First-principles data

Task: estimate the DFT-r2SCAN result for Cs3CoF6 [Fm-3m, No. 225].
Answer: electronic permittivity 2.48, lowest optical vibration at Γ -9 cm⁻¹ and highest vibration at Γ, with the longitudinal shift 591 cm⁻¹